{"compound": "hexagonal Na-Sr-Bi compound NaSrBi", "space_group": "P-62m, no. 189", "system": "(10-10)-oriented surface, t_film = 21.6 Å", "method": "sX-LDA", "remark": "doubtful: it includes the strain energy of another functional's geometry", "surface energy [J/m2]": 0.64}
{"compound": "cubic Nb-Rh compound NbRh7", "space_group": "Fm-3m, no. 225", "system": "neutral Nb monovacancy, periodic cell with 32 atoms", "method": "r²SCAN+rVV10+SOC", "density of states within about 0.4 eV of the Fermi level [states/eV per atom]": 0.995}